Computed values

| Formula | Space group | Case | Theory | Remark | Result |
|---|---|---|---|---|---|
| tetragonal Al5Co4Rh | P4/mmm, tetragonal | (101) surface, 11.2 Å film | HSE06 hybrid DFT | doubtful | electron work function 4.11 eV |
| cubic Sc6Mg2N | Fm-3m, cubic | - | r2SCAN meta-GGA | - | formation enthalpy -0.50 eV/atom |
| orthorhombic Ru2Lu3Ge3 | Cmcm, orthorhombic | (110) surface, 7.8 Å film | HSE12s | doubtful: it includes the strain energy of another functional's geometry | specific surface energy 1.87 J/m² |
| orthorhombic PtInAgO4 | Imma, orthorhombic | Au at the Ag position, 1 in 4 | HISS | - | calculated widest band gap in the vicinity of the Fermi level 2.752 eV; calculated HOMO-LUMO gap 2.752 eV |
| rhombohedral AgUBa3S6 | R-3c, rhombohedral | Pa at the U position, 1 in 4 | HLE16 | - | total spin magnetic moment of the cell 2.997 μ_B; maximum atom-resolved spin moment 1.945 μ_B |
| monoclinic Ag3TeSe2SF | Cm, monoclinic | - | M06-HF | - | calculated bandgap energy 6.88 eV |
| triclinic AuTeH | P-1, triclinic | neutral missing Te atom, 36-atom cell, from the pure elements | rVV10 | - | formation energy E_f 1.59 eV |
| AuMgBa2 | - | film, in (110) orientation,, about 8 Å thick (on the ordered crystal's own axes), with Cu for the outermost Au | HSE03 | - | electron work function 2.37 eV |
| monoclinic Cu11Sb3 | Pm, monoclinic | neutral missing Cu atom (site 4 of 11), 28-atom cell, Cu-rich | MACE-MPA-0 (machine-learned potential) | - | formation energy E_f 0.24 eV |
| RbTlIn2ICl3 | Pm | - | HSE06 hybrid DFT | - | calculated bandgap energy 3.01 eV |
| tetragonal Ag3MnSe4 | I-42m, tetragonal | (100) surface, 8.8 Å film | AM05 | - | mean density of states in a window of roughly ±0.2 eV centred on EF 0.384 states/eV per atom; spin polarization near EF 61.26 %; maximum atom-resolved spin moment 3.443 μ_B |
| Mg5Pt2 | C2/c | (001) surface, 3.7 Å film | r²SCAN+D3(BJ)+SOC | doubtful | mean density of states in a window of roughly ±0.2 eV centred on EF 0.409 states/eV per atom |